First-principles data

| formula | symmetry | system | functional | result |
|---|---|---|---|---|
| HfNb2MoC4 | C2/m | +1.5% uniaxial strain along [001], other dimensions held | r2SCAN meta-GGA | average nearest-neighbor distance 2.219 Å; minimum distance from Nb to its nearest neighbors 2.201 Å; maximum distance from Nb to its first-shell neighbors 2.320 Å |
| Ga2As2Se3Te3 | P2/m | +1% uniaxial strain along [010], other dimensions held | r2SCAN meta-GGA | average nearest-neighbor distance 2.671 Å; minimum distance from Te to its nearest neighbors 2.714 Å; maximum distance from Te to its first-shell neighbors 2.919 Å |